Relaxed structures from a DFT study of interstitial O near the interface of SiO2 on 4H-SiC(11-20)

They can include metastable forms and reference structures, such as a clean host or a free molecule. Learned potentials proposed many of the starting structures, and made any amorphous part.

A periodic cell (C80H4O58Si106), relaxed in HSE06:
248
Lattice="10.6618 0 0 0 10.0772 0 0.455 0.5969 26.1351" pbc="T T T"
Si 2.832 0.14 0.649
C 2.842 2.059 0.603
C 8.09 2.146 0.562
C 6.476 9.505 0.557
Si 8.149 0.252 0.674
C 4.553 7.077 0.688
Si 6.357 7.608 0.66
C 1.102 9.501 0.747
Si 1.042 2.598 0.799
Si 6.327 2.733 0.805
C 0.956 4.471 0.84
Si 4.578 5.193 0.766
C 6.334 4.593 0.867
Si 9.936 5.228 0.918
C 10.094 7.091 0.916
Si 1.189 7.647 0.903
Si 0.132 0.143 2.222
Si 5.483 0.127 2.156
Si 3.706 2.649 2.207
Si 9.013 2.692 2.18
C 7.277 7.085 2.236
C 3.703 9.599 2.211
C 9.021 9.631 2.199
C 0.12 2.022 2.281
C 5.468 2.015 2.279
C 3.695 4.534 2.277
Si 1.925 5.138 2.326
Si 3.729 7.697 2.272
Si 9.048 7.738 2.317
C 9.016 4.555 2.362
Si 7.252 5.199 2.351
C 1.993 7.015 2.393
C 8.133 2.048 3.747
C 6.369 9.59 3.728
Si 2.814 0.147 3.756
Si 8.136 0.163 3.755
C 2.797 2.038 3.755
Si 1.015 2.654 3.811
Si 6.355 2.656 3.804
C 1.023 4.538 3.849
C 6.352 4.547 3.848
Si 4.585 5.178 3.811
C 4.62 7.077 3.795
C 9.926 7.084 3.842
Si 1.044 7.695 3.844
Si 6.385 7.707 3.778
C 1.037 9.583 3.762
Si 9.917 5.182 3.862
Si 0.14 0.144 5.31
Si 5.471 0.145 5.288
C 0.131 2.034 5.339
C 5.464 2.036 5.33
Si 3.688 2.662 5.306
Si 9.018 2.664 5.311
C 3.692 4.552 5.34
C 7.26 7.081 5.325
Si 3.707 7.703 5.322
C 3.695 9.592 5.3
C 9.021 9.599 5.301
C 9.02 4.551 5.37
Si 1.921 5.181 5.362
Si 7.248 5.185 5.362
C 1.932 7.077 5.365
Si 9.03 7.71 5.351
C 2.796 2.042 6.842
C 6.356 9.595 6.834
Si 2.802 10.226 6.841
Si 8.131 10.229 6.843
C 8.126 2.044 6.85
Si 1.02 2.666 6.873
Si 6.351 2.666 6.866
C 1.026 4.554 6.889
C 6.356 4.555 6.885
Si 4.584 5.186 6.87
Si 9.915 5.188 6.887
C 4.592 7.081 6.853
C 9.921 7.085 6.879
Si 1.034 7.707 6.881
Si 6.364 7.708 6.853
C 1.025 9.596 6.853
C 5.458 2.045 8.4
C 10.788 2.048 8.411
Si 3.682 2.668 8.381
Si 9.014 2.672 8.393
C 3.692 4.557 8.4
C 9.023 4.56 8.409
Si 1.92 5.19 8.415
Si 7.25 5.192 8.408
C 1.925 7.086 8.408
C 7.255 7.086 8.387
Si 3.699 7.708 8.382
Si 9.028 7.713 8.401
C 3.687 9.596 8.379
C 9.017 9.601 8.382
Si 5.462 10.229 8.378
Si 10.792 10.232 8.391
C 2.786 2.044 9.905
C 8.118 2.051 9.928
Si 6.343 2.673 9.941
C 1.03 4.563 9.95
C 6.361 4.562 9.941
Si 4.587 5.19 9.931
Si 9.919 5.195 9.931
C 4.595 7.083 9.902
C 9.926 7.09 9.928
Si 1.034 7.716 9.935
Si 6.368 7.714 9.916
C 1.014 9.608 9.931
C 6.347 9.603 9.916
Si 2.791 10.229 9.916
Si 8.123 10.234 9.917
Si 1.013 2.675 9.953
Si 3.667 2.669 11.434
C 7.283 7.094 11.441
Si 3.705 7.703 11.425
Si 5.441 10.241 11.45
C 5.442 2.055 11.48
C 10.77 2.07 11.511
Si 9.001 2.681 11.462
C 3.696 4.551 11.461
C 9.034 4.568 11.458
Si 1.931 5.199 11.479
Si 7.258 5.197 11.466
C 1.931 7.093 11.46
Si 9.051 7.726 11.459
C 3.678 9.592 11.451
C 9.006 9.612 11.45
Si 10.781 10.248 11.47
C 2.731 2.027 12.909
C 4.652 7.027 12.89
Si 6.383 7.733 12.947
C 8.08 2.041 12.991
Si 6.327 2.679 13.035
C 1.08 4.614 13.046
C 6.378 4.562 13.015
Si 4.598 5.151 13
Si 9.951 5.226 12.964
C 9.954 7.108 12.998
Si 1.072 7.738 13.005
C 0.997 9.614 13.002
C 6.303 9.623 12.98
Si 2.763 10.225 12.982
Si 8.081 10.222 12.98
Si 1.014 2.716 13.058
Si 3.566 2.591 14.429
Si 8.975 2.73 14.433
Si 3.854 7.679 14.379
C 9.037 4.611 14.468
Si 7.287 5.298 14.487
C 2.075 7.204 14.519
C 7.259 7.158 14.493
Si 9.017 7.702 14.516
C 3.711 9.52 14.474
C 8.985 9.556 14.459
Si 10.694 10.215 14.503
C 5.352 2.039 14.562
C 10.719 2.037 14.585
C 3.723 4.494 14.578
Si 1.993 5.324 14.588
Si 5.44 10.219 14.566
H 8.492 9.931 15.363
H 2.872 2.083 15.628
O 4.748 7.26 15.712
O 6.434 5.003 15.845
O 0.96 5.067 15.814
O 9.697 6.931 15.84
O 0.561 9.46 15.849
O 3.055 9.475 15.78
O 6.192 9.461 15.817
O 5.467 2.692 15.857
Si 10.017 5.327 15.896
Si 1.784 8.404 15.945
O 0.333 2.447 15.967
O 8.456 2.35 15.957
Si 4.989 4.283 15.974
Si 6.278 7.817 15.955
Si 9.689 2.836 16.921
O 9.599 4.451 17.2
O 1.669 7.609 17.335
O 4.362 4.635 17.402
O 6.88 7.486 17.423
O 9.704 2.13 18.333
O 8.526 9.02 18.79
Si 1.684 7.885 18.924
Si 7.12 8.2 18.867
Si 4.523 4.364 18.976
O 5.799 9.106 19.113
O 3.247 8.156 19.222
O 0.566 9.032 19.199
O 4.02 2.885 19.286
O 6.067 4.479 19.407
O 3.706 0.451 19.674
O 3.637 5.397 19.812
Si 9.759 9.325 19.813
Si 9.291 2.212 19.888
O 1.342 6.621 19.883
Si 4.373 9.104 19.864
O 7.749 2.604 20.086
O 7.229 7.213 20.134
O 1.706 2.108 20.249
Si 3.294 1.853 20.258
O 9.614 0.736 20.406
O 10.146 3.268 20.747
Si 6.872 3.829 20.651
Si 2.421 5.803 20.785
O 9.576 8.438 21.126
Si 0.973 3.074 21.317
O 7.764 4.987 21.319
O 1.692 4.513 21.408
O 4.58 8.714 21.415
Si 7.237 6.484 21.581
O 3.698 1.954 21.812
O 5.85 3.33 21.776
O 3.058 6.653 22.008
O 5.72 6.476 22.159
Si 4.433 7.429 22.384
Si 8.989 8.563 22.61
Si 4.997 2.319 22.674
O 8.199 7.151 22.709
O 1.005 2.387 22.793
O 5.825 0.991 22.995
O 7.922 9.697 23.029
O 10.303 8.892 23.504
Si 7.145 0.747 23.89
O 7.963 2.148 23.9
O 4.406 7.912 23.919
O 4.551 2.994 24.056
O 10.03 3.794 24.099
Si 0.856 3.18 24.193
O 2.222 4.057 24.386
O 7.605 4.617 24.472
Si 8.621 3.339 24.775
Si 10.349 9.407 25.017
Si 3.637 3.694 25.161
Si 3.969 8.338 25.4
O 6.504 10.46 25.358
O 9.252 10.534 25.354
O 7.36 7.375 25.453
O 1.096 10.023 25.49
O 3.898 9.974 25.516
O 0.774 2.467 25.648
O 4.306 5.113 25.592
Si 7.777 5.802 25.572
O 2.473 7.735 25.711
H 6.016 2.897 25.768
O 9.378 5.635 25.808
O 9.895 8.124 25.867
H 1.883 5.506 26.093

A periodic cell (C80H4O58Si106, charge -1, net moment 1 μB), relaxed in HSE06:
248
Lattice="10.6618 0 0 0 10.0772 0 0.455 0.5969 26.1351" pbc="T T T"
O 8.656 7.988 0.206
Si 2.807 0.128 0.634
C 2.856 2.043 0.605
C 8.076 2.177 0.569
Si 6.435 7.63 0.618
C 6.452 9.549 0.568
Si 8.141 0.286 0.668
C 4.592 7.098 0.687
Si 1.055 2.565 0.796
Si 6.321 2.748 0.816
C 0.962 4.422 0.811
Si 4.587 5.211 0.756
C 1.08 9.473 0.793
C 6.333 4.597 0.866
Si 9.947 5.208 0.9
Si 1.243 7.634 0.887
C 10.316 6.923 1.16
Si 5.472 0.141 2.149
Si 9.032 7.766 2.119
Si 3.71 2.656 2.205
Si 9.011 2.695 2.181
C 7.269 7.08 2.236
C 3.692 9.606 2.205
C 9.021 9.673 2.213
Si 0.128 0.137 2.254
C 0.123 2.019 2.281
C 5.467 2.026 2.29
C 3.697 4.538 2.266
C 9.009 4.544 2.346
Si 1.921 5.144 2.303
Si 7.256 5.207 2.341
Si 3.761 7.702 2.271
C 2.047 7.014 2.401
C 6.368 9.597 3.724
Si 2.808 0.151 3.751
Si 8.141 0.17 3.755
C 2.795 2.046 3.754
C 8.13 2.055 3.753
Si 1.013 2.668 3.802
Si 6.358 2.667 3.805
C 1.017 4.55 3.835
C 6.353 4.555 3.846
Si 4.587 5.188 3.799
Si 9.91 5.225 3.829
C 4.638 7.085 3.803
C 9.902 7.117 3.823
Si 1.026 7.689 3.82
Si 6.401 7.709 3.767
C 1.039 9.586 3.782
Si 0.139 0.15 5.311
Si 5.473 0.15 5.279
C 0.131 2.044 5.338
C 5.464 2.043 5.332
Si 3.687 2.671 5.298
Si 9.02 2.68 5.302
C 3.691 4.56 5.334
Si 1.917 5.194 5.344
C 7.265 7.092 5.329
Si 3.706 7.709 5.312
Si 9.037 7.719 5.327
C 3.697 9.6 5.299
C 9.02 9.611 5.311
C 9.024 4.565 5.357
Si 7.252 5.198 5.351
C 1.93 7.086 5.359
Si 2.803 0.156 6.834
Si 8.132 0.162 6.838
C 2.796 2.051 6.842
Si 6.366 7.716 6.844
C 6.356 9.605 6.835
C 8.127 2.055 6.851
Si 1.02 2.676 6.864
Si 6.352 2.676 6.86
C 1.027 4.564 6.883
C 6.356 4.565 6.882
Si 4.583 5.196 6.859
Si 9.915 5.202 6.871
C 4.591 7.09 6.853
C 9.921 7.096 6.88
Si 1.034 7.714 6.87
C 1.026 9.605 6.859
C 5.459 2.054 8.401
C 10.789 2.057 8.411
Si 3.682 2.677 8.374
Si 9.014 2.682 8.386
C 3.693 4.565 8.398
C 9.024 4.57 8.404
Si 1.919 5.199 8.404
Si 7.25 5.201 8.4
C 1.926 7.095 8.408
C 7.256 7.096 8.388
Si 3.7 7.716 8.375
Si 9.03 7.721 8.393
C 3.688 9.605 8.38
C 9.017 9.611 8.385
Si 5.464 10.237 8.371
Si 10.793 10.24 8.387
C 2.787 2.052 9.905
C 8.119 2.06 9.928
Si 1.013 2.684 9.947
Si 6.344 2.682 9.935
C 1.031 4.571 9.947
C 6.362 4.57 9.94
Si 4.587 5.198 9.924
Si 9.919 5.204 9.923
C 4.596 7.092 9.903
C 9.927 7.099 9.93
Si 1.035 7.724 9.929
Si 6.369 7.722 9.911
C 1.015 9.616 9.933
C 6.348 9.612 9.917
Si 2.792 10.237 9.911
Si 8.124 10.242 9.912
Si 3.667 2.677 11.429
C 7.283 7.102 11.442
Si 3.706 7.71 11.422
Si 5.442 10.249 11.446
C 5.442 2.063 11.48
C 10.771 2.078 11.511
Si 9.001 2.689 11.458
C 3.697 4.559 11.461
C 9.035 4.576 11.457
Si 1.931 5.207 11.473
Si 7.259 5.205 11.461
C 1.933 7.101 11.461
Si 9.053 7.733 11.456
C 3.679 9.6 11.452
C 9.007 9.62 11.452
Si 10.782 10.256 11.467
C 2.731 2.034 12.909
C 4.652 7.035 12.894
Si 6.385 7.74 12.944
C 8.081 2.047 12.991
Si 6.327 2.687 13.031
C 1.081 4.622 13.046
C 6.378 4.57 13.016
Si 4.598 5.159 12.997
Si 9.951 5.232 12.962
C 9.956 7.114 13
Si 1.075 7.745 13.004
C 0.998 9.621 13.003
C 6.304 9.631 12.98
Si 2.764 10.232 12.98
Si 8.083 10.228 12.977
Si 1.014 2.724 13.055
Si 3.566 2.599 14.426
Si 8.975 2.736 14.431
Si 3.858 7.687 14.385
C 9.036 4.616 14.47
Si 7.284 5.305 14.487
C 2.077 7.211 14.525
C 7.261 7.165 14.493
Si 9.02 7.706 14.515
C 3.712 9.528 14.476
C 8.986 9.561 14.459
Si 10.695 10.222 14.499
C 5.353 2.047 14.559
C 10.719 2.043 14.585
C 3.723 4.501 14.579
Si 1.993 5.331 14.587
Si 5.441 10.227 14.563
H 8.494 9.938 15.362
H 2.876 2.091 15.627
O 4.756 7.275 15.721
O 6.43 5.013 15.848
O 0.96 5.07 15.815
O 9.697 6.932 15.841
O 0.561 9.471 15.849
O 3.056 9.485 15.784
O 6.196 9.476 15.816
O 5.47 2.699 15.855
Si 10.017 5.327 15.897
Si 1.783 8.415 15.948
O 0.333 2.447 15.97
O 8.456 2.353 15.957
Si 4.987 4.287 15.976
Si 6.289 7.832 15.956
Si 9.687 2.829 16.925
O 9.603 4.446 17.202
O 1.656 7.63 17.343
O 4.352 4.625 17.406
O 6.919 7.511 17.417
O 9.693 2.111 18.332
Si 1.69 7.858 18.94
Si 7.134 8.166 18.895
O 8.557 8.954 18.922
Si 4.519 4.338 18.979
O 5.816 9.078 19.129
O 3.253 8.141 19.223
O 3.949 2.885 19.293
O 0.574 8.982 19.286
O 6.076 4.389 19.372
O 3.74 10.517 19.66
O 3.691 5.403 19.835
Si 9.301 2.183 19.895
O 1.362 6.557 19.852
Si 4.383 9.082 19.87
Si 9.787 9.28 19.947
O 7.753 2.541 20.101
O 7.201 7.129 20.117
Si 3.279 1.818 20.271
O 1.684 2.034 20.265
O 9.647 0.724 20.437
Si 6.857 3.76 20.645
O 10.155 3.264 20.726
Si 2.439 5.769 20.784
Si 0.971 3.036 21.319
O 7.729 4.927 21.318
O 9.676 8.466 21.319
O 1.731 4.457 21.377
O 4.575 8.688 21.417
Si 7.173 6.415 21.571
O 5.804 3.276 21.739
O 3.678 1.899 21.825
O 3.017 6.652 22.011
O 5.65 6.404 22.118
Si 4.407 7.405 22.391
Si 4.985 2.272 22.683
O 8.099 7.104 22.691
O 0.979 2.363 22.792
Si 8.949 8.471 22.756
O 5.832 0.952 22.98
O 7.952 9.694 23.076
Si 7.152 0.76 23.904
O 7.905 2.196 23.856
O 4.428 7.904 23.911
O 10.112 8.531 23.875
O 4.556 2.97 24.053
Si 0.863 3.136 24.211
O 10.044 3.771 24.152
O 2.233 4.017 24.366
O 7.621 4.615 24.467
Si 8.61 3.324 24.787
Si 3.645 3.68 25.167
O 9.259 0.658 25.291
Si 10.064 9.317 25.281
O 7.228 7.324 25.362
Si 4.008 8.336 25.405
O 6.482 10.492 25.359
O 3.875 9.975 25.49
O 0.831 2.385 25.641
O 4.314 5.103 25.584
Si 7.76 5.806 25.56
O 0.911 9.821 25.626
O 2.529 7.714 25.704
H 6.01 2.901 25.782
O 9.372 5.755 25.781
H 1.883 5.468 26.067

A periodic cell (C80H4O58Si106, charge -2), relaxed in HSE06:
248
Lattice="10.6618 0 0 0 10.0772 0 0.455 0.5969 26.1351" pbc="T T T"
C 8.049 2.083 0.605
C 6.465 9.426 0.561
Si 2.654 0.075 0.651
Si 8.155 0.195 0.687
C 2.789 1.981 0.659
Si 4.536 5.111 0.716
C 4.539 7.013 0.666
Si 6.352 7.535 0.662
Si 0.996 2.605 0.838
Si 6.306 2.67 0.818
C 6.318 4.536 0.835
C 0.953 9.474 0.763
C 0.97 4.476 0.851
Si 9.951 5.23 0.871
C 10.075 7.091 0.878
Si 1.133 7.687 0.909
Si 5.441 0.081 2.14
Si 0.117 0.1 2.224
Si 3.672 2.594 2.211
Si 9.009 2.652 2.171
C 3.661 9.556 2.205
C 8.984 9.607 2.247
C 0.107 1.996 2.349
C 5.437 1.972 2.301
C 3.684 4.491 2.274
C 9.01 4.535 2.329
Si 1.922 5.135 2.314
Si 7.236 5.157 2.325
C 7.245 7.04 2.253
Si 3.712 7.663 2.259
Si 9.014 7.724 2.264
C 1.989 7.005 2.391
C 6.339 9.56 3.738
Si 2.785 0.107 3.753
Si 8.109 0.139 3.762
C 2.778 2.003 3.783
C 8.112 2.027 3.764
Si 0.998 2.628 3.83
Si 6.336 2.621 3.801
C 6.339 4.513 3.841
Si 4.573 5.145 3.792
Si 9.904 5.16 3.829
C 4.604 7.044 3.799
C 9.908 7.06 3.811
Si 1.03 7.679 3.828
Si 6.363 7.677 3.773
C 1.008 9.561 3.81
C 1.013 4.518 3.851
Si 0.122 0.123 5.321
C 5.448 2.01 5.344
Si 3.672 2.635 5.304
Si 9.004 2.643 5.305
C 3.68 4.526 5.34
Si 7.237 5.16 5.342
C 7.248 7.057 5.328
Si 3.69 7.677 5.311
Si 9.018 7.688 5.323
C 3.678 9.564 5.312
C 9.001 9.577 5.318
Si 5.45 10.195 5.283
C 0.113 2.015 5.371
C 9.01 4.532 5.361
Si 1.907 5.161 5.35
C 1.915 7.053 5.369
Si 6.353 7.687 6.844
C 6.341 9.575 6.842
Si 2.787 10.204 6.839
Si 8.117 10.209 6.84
C 2.783 2.021 6.856
C 8.112 2.025 6.859
Si 1.007 2.647 6.878
Si 6.338 2.645 6.861
C 1.017 4.536 6.894
C 6.346 4.535 6.883
Si 4.573 5.166 6.857
Si 9.905 5.17 6.869
C 4.58 7.06 6.856
C 9.909 7.066 6.871
Si 1.023 7.689 6.873
C 1.01 9.577 6.874
C 5.447 2.029 8.407
C 10.776 2.032 8.425
Si 3.671 2.651 8.378
Si 9.003 2.656 8.386
C 3.684 4.54 8.403
C 9.014 4.545 8.405
Si 1.911 5.175 8.407
Si 7.241 5.175 8.396
C 1.916 7.07 8.412
C 7.246 7.07 8.39
Si 3.69 7.691 8.375
Si 9.02 7.697 8.387
C 3.677 9.579 8.386
C 9.005 9.585 8.389
Si 5.451 10.211 8.373
Si 10.782 10.216 8.393
C 2.777 2.031 9.912
C 8.108 2.038 9.928
Si 6.334 2.66 9.935
C 6.354 4.549 9.94
Si 4.58 5.177 9.925
Si 9.912 5.183 9.92
C 4.588 7.071 9.906
C 9.919 7.078 9.926
Si 1.028 7.704 9.93
Si 6.361 7.701 9.912
C 1.006 9.595 9.938
C 6.339 9.59 9.92
Si 2.783 10.216 9.913
Si 8.114 10.221 9.912
Si 1.004 2.663 9.951
C 1.024 4.551 9.952
Si 3.659 2.66 11.431
C 7.277 7.085 11.445
Si 3.701 7.693 11.424
Si 5.435 10.232 11.445
C 5.433 2.046 11.481
C 10.762 2.061 11.512
Si 8.993 2.671 11.451
C 3.692 4.543 11.464
C 9.03 4.56 11.454
Si 1.927 5.191 11.474
Si 7.253 5.188 11.459
C 1.927 7.084 11.463
Si 9.047 7.716 11.453
C 3.672 9.583 11.453
C 9 9.603 11.451
Si 10.775 10.239 11.466
C 2.726 2.022 12.912
C 4.647 7.022 12.897
C 8.07 2.033 12.977
Si 1.009 2.711 13.05
Si 6.319 2.675 13.028
C 1.079 4.61 13.047
C 6.374 4.558 13.013
Si 4.593 5.145 13
Si 9.95 5.221 12.956
C 9.952 7.103 12.997
Si 1.072 7.732 13.005
Si 6.38 7.727 12.95
C 0.994 9.607 12.999
C 6.298 9.617 12.978
Si 2.759 10.22 12.978
Si 8.075 10.214 12.974
Si 3.561 2.591 14.43
Si 8.968 2.729 14.405
Si 3.857 7.677 14.389
C 9.035 4.609 14.456
Si 7.286 5.298 14.481
C 2.074 7.204 14.528
C 7.255 7.158 14.503
Si 9.015 7.695 14.515
C 3.709 9.519 14.47
C 8.98 9.55 14.454
Si 10.687 10.213 14.489
C 5.347 2.039 14.556
C 10.709 2.034 14.564
C 3.722 4.492 14.586
Si 1.991 5.323 14.592
Si 5.437 10.219 14.559
H 8.493 9.927 15.36
H 2.871 2.082 15.631
O 4.756 7.271 15.724
O 6.443 4.995 15.84
O 0.956 5.062 15.816
O 9.695 6.919 15.836
O 0.558 9.472 15.837
O 3.054 9.486 15.775
O 6.192 9.475 15.812
O 8.433 2.343 15.915
O 0.315 2.445 15.943
O 5.467 2.686 15.853
Si 10.011 5.313 15.894
Si 1.781 8.418 15.95
Si 4.997 4.278 15.983
Si 6.286 7.833 15.98
Si 9.662 2.81 16.896
O 9.581 4.425 17.183
O 1.662 7.654 17.347
O 4.405 4.646 17.415
O 6.896 7.543 17.45
O 9.641 2.049 18.267
O 8.55 9.077 18.831
Si 1.704 7.971 18.938
Si 7.143 8.26 18.914
Si 4.574 4.372 18.996
O 5.815 9.174 19.125
O 3.288 8.203 19.183
O 0.583 9.114 19.209
O 4.27 2.829 19.256
O 6.086 4.604 19.483
O 3.637 0.475 19.728
Si 9.299 2.263 19.838
O 3.566 5.325 19.778
O 1.367 6.716 19.887
Si 4.382 9.161 19.881
Si 9.781 9.389 19.877
O 1.832 2.423 20.044
O 7.759 2.67 20.028
Si 3.349 1.949 20.235
O 7.258 7.263 20.165
O 9.641 0.817 20.424
O 10.187 3.406 20.505
Si 6.904 3.869 20.686
Si 2.42 5.859 20.783
Si 0.977 3.211 21.202
O 9.606 8.498 21.173
O 7.809 5.02 21.339
O 1.604 4.673 21.442
O 4.618 8.739 21.411
Si 7.318 6.527 21.623
O 3.725 2.063 21.787
O 5.945 3.286 21.817
O 3.139 6.684 21.966
O 5.797 6.536 22.2
Si 4.488 7.464 22.395
O 0.993 2.362 22.504
Si 5.033 2.286 22.693
O 8.315 7.135 22.735
Si 9.096 8.577 22.716
O 5.749 0.872 22.95
O 7.904 9.628 23.045
O 10.377 8.939 23.558
Si 7.045 0.611 23.893
O 4.402 7.924 23.929
O 7.746 2.038 24.02
O 9.998 3.247 23.994
O 4.67 2.927 24.108
Si 0.821 2.456 24.18
O 1.01 0.797 24.295
O 2.191 3.495 24.371
O 7.677 4.514 24.46
Si 8.622 3.162 24.788
Si 10.758 9.717 25.021
Si 3.59 3.497 25.166
Si 3.94 8.333 25.414
O 6.44 10.252 25.351
O 7.458 7.307 25.499
O 3.842 9.955 25.543
O 9.361 10.479 25.458
O 4.202 4.982 25.594
Si 7.832 5.707 25.551
O 9.44 5.544 25.742
O 2.443 7.753 25.722
O 10.334 8.179 25.697
H 5.989 2.801 25.804
O 0.532 2.554 25.87
H 1.904 5.451 26.079

A periodic cell (C80H4O58Si106, charge -1, net moment 1 μB), relaxed in HSE06:
248
Lattice="10.6618 0 0 0 10.0772 0 0.455 0.5969 26.1351" pbc="T T T"
C 8.08 2.086 0.595
C 6.479 9.444 0.587
Si 2.819 0.133 0.698
Si 8.167 0.204 0.681
C 2.86 2.017 0.674
Si 4.562 5.134 0.712
C 4.569 7.036 0.657
Si 6.38 7.553 0.667
Si 1.043 2.597 0.849
Si 6.335 2.687 0.82
C 0.994 4.477 0.833
C 6.349 4.555 0.822
Si 9.98 5.25 0.855
C 10.122 7.13 0.851
Si 1.181 7.695 0.907
C 1.163 9.522 1.01
Si 5.501 0.103 2.175
Si 3.721 2.629 2.235
Si 9.036 2.682 2.175
C 7.28 7.065 2.25
C 3.734 9.574 2.24
C 9.027 9.637 2.232
Si 0.138 0.177 2.317
C 5.48 1.995 2.31
C 3.719 4.52 2.277
C 9.039 4.566 2.314
Si 1.951 5.146 2.313
Si 7.263 5.182 2.322
Si 3.758 7.677 2.265
Si 9.046 7.752 2.25
C 0.139 2.047 2.374
C 2.024 7.027 2.389
Si 2.827 0.136 3.778
Si 8.147 0.165 3.771
C 2.813 2.03 3.789
C 8.149 2.053 3.763
Si 6.373 2.647 3.813
C 6.373 4.537 3.839
Si 4.606 5.168 3.803
Si 9.933 5.184 3.828
C 4.64 7.065 3.802
C 9.939 7.087 3.793
Si 1.063 7.699 3.839
Si 6.401 7.697 3.783
C 1.048 9.584 3.843
C 6.387 9.581 3.753
Si 1.035 2.665 3.856
C 1.045 4.549 3.852
Si 5.486 0.14 5.3
C 5.481 2.032 5.347
Si 3.705 2.658 5.319
Si 9.036 2.667 5.316
C 3.71 4.548 5.342
Si 7.267 5.182 5.35
C 7.28 7.078 5.33
Si 3.723 7.699 5.321
Si 9.049 7.71 5.324
C 3.713 9.586 5.322
C 9.037 9.6 5.319
Si 0.155 0.148 5.354
C 0.145 2.039 5.381
C 9.041 4.555 5.356
Si 1.938 5.186 5.361
C 1.946 7.077 5.372
C 6.371 9.593 6.849
Si 8.145 10.229 6.85
C 2.811 2.041 6.86
C 8.141 2.045 6.86
Si 1.036 2.669 6.893
Si 6.367 2.665 6.872
C 1.044 4.557 6.895
C 6.373 4.554 6.883
Si 4.6 5.185 6.867
Si 9.932 5.19 6.875
C 4.608 7.079 6.858
C 9.937 7.086 6.867
Si 1.05 7.709 6.883
Si 6.381 7.706 6.852
C 1.041 9.595 6.888
Si 2.817 10.224 6.854
C 5.472 2.046 8.41
C 10.8 2.049 8.43
Si 3.696 2.668 8.388
Si 9.027 2.673 8.397
C 3.707 4.557 8.405
C 9.038 4.562 8.406
Si 1.934 5.192 8.416
Si 7.264 5.192 8.405
C 1.939 7.087 8.415
C 7.27 7.086 8.392
Si 3.714 7.708 8.382
Si 9.043 7.714 8.393
C 3.702 9.596 8.393
C 9.03 9.602 8.393
Si 5.476 10.229 8.384
Si 10.806 10.234 8.408
C 2.797 2.045 9.914
C 8.129 2.053 9.933
Si 6.355 2.675 9.945
C 6.374 4.563 9.942
Si 4.599 5.192 9.931
Si 9.931 5.197 9.928
C 4.607 7.084 9.906
C 9.938 7.092 9.928
Si 1.046 7.718 9.937
Si 6.38 7.715 9.917
C 1.026 9.608 9.946
C 6.359 9.604 9.925
Si 2.803 10.23 9.922
Si 8.134 10.235 9.921
Si 1.024 2.678 9.96
C 1.043 4.565 9.954
Si 3.677 2.672 11.437
C 7.292 7.096 11.446
Si 3.714 7.705 11.424
C 5.452 2.058 11.486
C 10.778 2.072 11.514
Si 9.01 2.683 11.464
C 3.706 4.554 11.464
C 9.044 4.571 11.459
Si 1.941 5.202 11.48
Si 7.268 5.199 11.467
C 1.94 7.095 11.464
Si 9.06 7.728 11.459
C 3.688 9.594 11.458
C 9.015 9.614 11.457
Si 5.451 10.243 11.453
Si 10.79 10.251 11.475
C 2.739 2.03 12.911
C 4.657 7.03 12.889
Si 6.389 7.735 12.949
C 8.087 2.043 12.993
Si 6.334 2.683 13.039
C 1.087 4.618 13.048
C 6.385 4.566 13.017
Si 4.605 5.154 13.001
Si 9.958 5.229 12.966
C 9.959 7.11 13.002
Si 1.077 7.741 13.006
C 1.004 9.616 13.005
C 6.31 9.626 12.984
Si 2.768 10.229 12.984
Si 8.088 10.224 12.983
Si 1.023 2.72 13.053
Si 3.572 2.596 14.431
Si 8.986 2.733 14.431
Si 3.85 7.684 14.372
C 9.042 4.614 14.47
Si 7.289 5.3 14.491
C 2.075 7.209 14.52
C 7.26 7.16 14.498
Si 9.019 7.703 14.522
C 3.714 9.525 14.475
C 8.99 9.558 14.463
Si 10.7 10.22 14.498
C 5.358 2.045 14.566
C 10.73 2.042 14.57
C 3.727 4.498 14.578
Si 1.998 5.329 14.589
Si 5.443 10.223 14.567
H 8.501 9.934 15.368
H 2.88 2.086 15.63
O 4.737 7.257 15.701
O 6.434 5.004 15.847
O 0.965 5.076 15.815
O 9.695 6.929 15.845
O 0.568 9.474 15.846
O 3.061 9.477 15.783
O 6.189 9.462 15.815
O 0.359 2.457 15.942
O 5.466 2.698 15.862
Si 10.021 5.325 15.902
Si 1.785 8.411 15.949
O 8.479 2.344 15.954
Si 4.985 4.29 15.983
Si 6.262 7.816 15.953
Si 9.722 2.822 16.913
O 9.612 4.436 17.199
O 1.645 7.621 17.334
O 4.343 4.654 17.4
O 6.809 7.479 17.432
O 9.78 2.078 18.298
O 8.414 9.05 18.752
Si 1.614 7.884 18.931
Si 7.011 8.229 18.866
Si 4.474 4.323 18.971
O 5.69 9.152 19.077
O 4.142 2.775 19.183
O 3.176 8.151 19.245
O 0.461 9.002 19.186
O 5.992 4.529 19.448
Si 9.291 2.21 19.835
O 3.484 5.241 19.825
Si 9.649 9.316 19.79
O 3.542 10.507 19.804
O 7.748 2.648 19.889
O 1.272 6.608 19.862
Si 4.291 9.114 19.89
O 1.74 2.367 20.102
O 7.078 7.23 20.122
Si 3.273 1.926 20.233
O 9.545 0.729 20.384
Si 6.876 3.801 20.595
O 10.102 3.282 20.695
Si 2.319 5.786 20.804
O 9.369 8.394 21.053
Si 0.928 3.118 21.308
O 7.742 4.984 21.25
O 4.588 8.676 21.409
O 1.53 4.601 21.519
Si 7.136 6.443 21.543
O 3.688 2.133 21.771
O 5.997 3.173 21.763
O 2.998 6.678 21.973
O 5.623 6.383 22.137
Si 4.387 7.401 22.378
O 1.02 2.217 22.594
Si 8.839 8.513 22.567
Si 5 2.309 22.673
O 8.065 7.098 22.693
O 5.631 0.876 23.026
O 7.764 9.634 22.998
O 10.17 8.822 23.373
Si 6.967 0.627 23.903
O 4.385 7.9 23.912
O 7.733 2.029 24.003
O 4.685 3.039 24.062
O 10.04 3.164 24.078
Si 0.839 2.347 24.253
O 0.957 0.611 24.4
O 2.188 3.413 24.433
O 7.724 4.518 24.453
Si 10.503 9.589 24.749
Si 8.616 3.141 24.785
Si 3.622 3.523 25.17
Si 3.972 8.354 25.398
O 6.43 10.277 25.388
O 9.261 10.399 25.405
Si 7.865 5.723 25.538
O 7.508 7.334 25.503
O 3.866 9.983 25.543
O 4.198 5.021 25.597
O 10.473 8.206 25.639
O 9.479 5.587 25.717
O 2.467 7.799 25.714
H 6.013 2.822 25.804
O 0.607 2.386 25.944
H 1.935 5.458 26.068
